SrCu₃, film with its surfaces parallel to the (112̄0) planes, ≈10 Å thick, Cu → Ag substitution at the outermost Cu sites | HSE | work function Φ: 3.25 eV
Fe₄Co₅ (space group No. 139), (100)-oriented surface, thickness t = 8.4 Å | r²SCAN | work function Φ: 3.83 eV
CaAs₂ (space group No. 11), (010)-oriented surface, thickness t = 7.5 Å | WC | work function Φ: 3.92 eV
AuCu₂ (space group No. 139), (110)-oriented surface, thickness t = 8.6 Å | HSE | work function Φ: 4.79 eV
Ba₂Al (space group No. 12), (110)-oriented surface, thickness t = 8.8 Å | DFT-LDA (remark: doubtful: a label or description may not fit the structure that was computed) | work function Φ: 2.42 eV
Hf₃Pt₂NiAl₃ (space group No. 189), (101̄0)-oriented surface, thickness t = 18.3 Å | r²SCAN | work function Φ: 4.08 eV
ZrAgAl, film with its surfaces parallel to the (100) planes, ≈11 Å thick, Ag → Cu substitution at the outermost Ag sites | HISS | work function Φ: 3.74 eV
TaMo₂C (space group No. 194), (112̄0)-oriented surface, thickness t = 7.5 Å | r2SCAN+SOC | work function Φ: 3.89 eV